DFT results

Q: What does PBEsol give for S at the coincidence interface of Cu(111) with W(110) (one solute atom per 1.11 nm², matched at 10:8 surface cells, rotated by 5.3°, W strained by -0.3% and -2.3%) (remark: not checked against measurements; an idealized interface, with no sites tried inside the W)?
A: The impurity segregation energy from substitutional solution in bulk copper, energetically most favourable site (negative if bound) is -0.60 eV.

Task: estimate the r2SCAN result for Co at the coincidence interface of Cu(111) with O-terminated α-Al2O3(0001) (substituting on the most compressed Cu site, one solute atom per 0.72 nm², matched at 13:4 surface cells, rotated by 13.9°, Al2O3 strained by -4.2% and -4.2%) (remark: not checked against measurements; an idealized interface, with no sites tried inside the Al2O3; the host has moments that may be an artifact).
Answer: solute segregation energy, referenced to a substitutional site in bulk Cu (negative values favour segregation) -1.31 eV